Relaxed structures from a DFT study of a recoiling N atom in BN (F-43m); bonded to 4 B, 184-atom cell at 0 K, 26° from pointing at a bonded neighbour, on a line that passes 0.6 Å from the N atom 4.4 Å ahead

They can include metastable forms, forms that only their symmetry keeps from distorting, and reference structures, such as a clean host or a free molecule. Many lattices were held, and may come from another functional. Learned potentials proposed many of the starting structures, and made any amorphous part.

A supercell after a recoil (92 B and 92 N atoms), relaxed in r2SCAN:
184
Lattice="-9.0221 3.6089 5.4133 1.8044 1.8044 10.8266 0 10.8266 3.6089" pbc="T T T"
B -0.045 1.828 1.914
N -0.923 0.84 2.685
N -2.663 2.647 2.819
N -0.862 4.436 2.827
B -1.75 1.733 3.724
B -3.559 3.546 3.725
B 0.05 3.529 3.726
B -1.761 5.343 3.727
B 0.042 7.134 3.712
B -0.011 10.72 3.674
N -4.454 2.644 4.629
N -0.83 2.611 4.646
N -2.651 4.443 4.623
N -6.278 4.455 4.645
N -0.861 6.246 4.624
N -4.464 6.257 4.62
N -2.667 8.06 4.623
N -0.865 9.864 4.593
B -5.349 3.548 5.518
B -1.75 3.536 5.537
B -3.547 5.35 5.515
B 0.039 5.345 5.532
B -7.123 5.41 5.478
B -5.361 7.169 5.508
B -1.762 7.156 5.525
B 0.046 8.921 5.468
B -3.57 8.964 5.524
B -1.808 10.774 5.469
B 0.012 1.769 5.753
N -2.668 2.645 6.445
N -4.44 4.452 6.398
N -0.864 4.457 6.445
N -6.272 6.259 6.398
N -2.663 6.259 6.425
N -4.471 8.061 6.424
N -0.857 8.06 6.414
N -6.272 9.865 6.43
N -2.667 9.868 6.415
N -4.465 11.67 6.432
N 0.931 2.722 6.551
B 0.02 10.746 7.11
B -3.567 3.552 7.331
B -5.331 5.351 7.275
B -1.768 5.36 7.334
B -7.182 7.197 7.276
B -3.564 7.164 7.329
B 0.039 7.166 7.328
B -8.984 8.949 7.339
B -5.371 8.963 7.33
B -1.748 8.979 7.327
B -7.172 10.756 7.344
B -3.561 10.767 7.33
B -5.355 12.57 7.346
B 0.038 3.588 7.39
N -6.217 4.457 8.098
N -8.076 6.312 8.101
N -2.675 4.457 8.238
N -4.47 6.257 8.22
N -0.865 6.266 8.235
N -6.277 8.057 8.222
N -2.66 8.069 8.229
N 0.943 8.074 8.228
N -8.078 9.844 8.235
N -4.466 9.863 8.232
N -0.826 9.901 8.208
N -6.265 11.66 8.238
N -2.654 11.668 8.232
N -0.879 2.661 8.273
N 0.94 4.482 8.275
B -7.158 5.372 8.917
B -5.394 3.562 9.135
B -1.782 3.557 9.149
B -3.58 5.358 9.135
B 0.034 5.376 9.149
B -5.389 7.142 9.134
B -1.766 7.168 9.138
B -7.177 8.947 9.137
B -3.567 8.961 9.137
B 0.058 8.986 9.144
B -5.367 10.758 9.139
B -1.743 10.786 9.147
B -7.171 12.551 9.127
B -3.556 12.57 9.143
N -8.08 4.449 9.387
N -4.489 4.454 10.038
N -0.875 4.464 10.042
N -6.315 6.218 10.016
N -2.675 6.259 10.039
N 0.937 6.275 10.041
N -8.081 8.044 10.039
N -4.479 8.052 10.036
N -0.866 8.068 10.04
N -6.273 9.854 10.04
N -2.666 9.862 10.04
N -8.078 11.636 10.006
N -4.465 11.664 10.039
N -6.265 13.465 10.006
N 0.951 2.655 10.058
N 0.945 9.791 10.155
N -0.94 11.675 10.159
B -3.587 3.553 10.946
B 0.018 3.558 10.93
B -1.778 5.36 10.944
B -3.581 7.155 10.941
B 0.034 7.166 10.948
B -5.379 8.951 10.943
B -1.771 8.961 10.944
B -7.177 10.756 10.937
B -3.572 10.762 10.948
B -5.36 12.557 10.947
B -7.094 14.293 10.936
B -5.401 5.333 10.952
B -7.202 7.133 10.953
B 0.015 10.745 10.995
B -1.806 12.567 10.998
N -8.083 13.416 11.705
N -2.678 4.458 11.847
N 0.933 4.463 11.809
N -4.481 6.255 11.847
N -0.871 6.258 11.847
N -6.279 8.053 11.848
N -2.675 8.058 11.846
N -8.079 9.862 11.844
N -4.477 9.861 11.846
N -6.276 11.67 11.842
N -4.484 13.475 11.844
N 0.937 8.034 11.879
N -0.881 9.85 11.876
N -2.703 11.669 11.878
N 0.938 11.668 11.875
N -6.205 4.445 11.963
B -1.774 3.552 12.741
B -5.377 7.157 12.75
B -1.772 7.161 12.749
B -3.574 8.963 12.744
B -5.378 10.769 12.748
B -7.188 12.587 12.743
B -7.164 5.371 12.801
B -3.573 5.356 12.754
B 0.025 5.365 12.751
B 0.03 8.947 12.76
B -7.181 8.964 12.753
B -1.786 10.762 12.758
B -3.595 12.574 12.758
B 0.022 12.568 12.754
N -0.877 11.667 13.649
N -4.445 4.454 13.69
N -6.266 6.269 13.685
N -2.667 6.257 13.654
N -4.472 8.062 13.652
N -0.866 8.053 13.657
N -6.278 9.868 13.652
N -2.677 9.864 13.655
N 0.937 9.853 13.65
N -4.49 11.678 13.658
N -6.313 13.51 13.664
N -2.691 13.48 13.65
N -8.085 15.28 14.307
B -3.559 7.169 14.544
B -5.366 8.974 14.544
B -1.765 8.962 14.548
B -7.18 10.782 14.55
B -3.578 10.775 14.55
B 0.026 10.756 14.534
B -1.791 12.576 14.539
B -5.365 5.36 14.567
B -7.175 7.17 14.567
B -5.393 12.59 14.557
B -7.159 14.355 14.774
N -4.47 9.87 15.446
N -0.895 13.478 15.418
N -6.275 8.058 15.47
N -6.279 11.676 15.458
N -2.673 11.67 15.45
N -4.472 13.477 15.468
B -7.181 8.986 16.344
B -5.375 10.782 16.342
B -7.185 12.536 16.409
B -3.57 12.572 16.356
B -5.34 14.378 16.412
N -6.275 9.889 17.225
N -6.265 13.462 17.295
B -7.184 14.363 18.168
N -6.271 15.289 19.081
